Calculated properties

## α-cristobalite SiO<sub>2</sub>(101) with 4.9 OCH<sub>3</sub> per 100 Å², etch step (*O)3Si(OCH3) + HF(g) + HF(g) → (*O)3SiF + CH3OH(g) + HF(g) (HF replacing OCH3, with a second HF as the proton's relay), periodic slab with a lateral area of 1.63 nm²
transition-state theory on HSE06-D3(BJ)//r2SCAN+rVV10 results
remark: r2SCAN+rVV10 missed its lab check on barriers
log10 of the rate constant of crossing the barrier in s⁻¹ (from the adsorbed state, 25 °C): -6.7
log10 of the rate constant of crossing the barrier in s⁻¹ (from the adsorbed state, 250 °C): 0.7
log10 of the rate constant of crossing the barrier in s⁻¹ (from the adsorbed state, 600 °C): 4.5